Calculated properties

DFT-PBEsol gives CaLa₂Al₂ in Cmmm an intrinsic resistivity at 300 K of 96.6 μΩ·cm.
DFT-PBEsol predicts that InMnVBr₆ in P312 has a mass density of 4.444 g/cm^3, a mean nearest-neighbor separation of 2.608 angstrom, an a-axis length of 6.669 angstrom, a length of lattice vector c of 6.792 angstrom and a ⟨dNN⟩ (Br site, 2-fold coordination) of 2.574 angstrom.
SevenNet-0 (machine-learned potential) gives Nb₃WS₈ in R3̄m (remark: doubtful: it includes the strain energy of another functional's geometry) an energy relative to the composition-weighted average of NbS₂ and WS₂ in their R3̄m forms of 3.590 meV/atom.
DFT (r2SCAN) gives Sn₆Se₂Te₃S in C2 a V/N of 30.1 Å³/atom.
DFT-PBEsol predicts that Nb2InC in R3m has a V/N of 15.4 Å³/atom.
hybrid DFT (HSE06) gives Mn₂WSi in Ama2 a speed of sound (shear waves, polycrystal) of 3.458 km/s and a Debye temperature from elastic constants of 502.2 K.
LAK predicts that Heusler ScNi2Sn in Fm-3m has a density of electronic states g(E) within roughly 0.2 eV on either side of the Fermi level of 0.608 states/eV per atom and an average vF of 3.815 10⁵ m/s.
DFT (r2SCAN) predicts that KNaTiF₆ in P312 ((101̄0) plane strained biaxially by +2%) has a lowest optical-branch frequency at the BZ center (negative for an imaginary mode) of 60.05 1/cm, a mean high-frequency relative permittivity of 1.945 and a zero-frequency electronic refractive index (directional average) of 1.395.
DFT-PBEsol predicts that Ag2HgSiOTe3 in Cm has a compression modulus of 33 GPa.
DFT-PBEsol predicts that InGaBAlAs₄ in Pm (remark: without LO-TO splitting) has a highest optical phonon frequency at Γ of 552 1/cm.
DFT-PBEsol predicts that SnCGe₂ in P4̄m2 has an average vF of 5.640 10⁵ m/s.
GFN1-xTB (tight binding) predicts that SnSi7 in Cm (-1.6% biaxial strain in the (001) plane) has a lowest optical-branch frequency at the BZ center (negative for an imaginary mode) of 51.96 1/cm.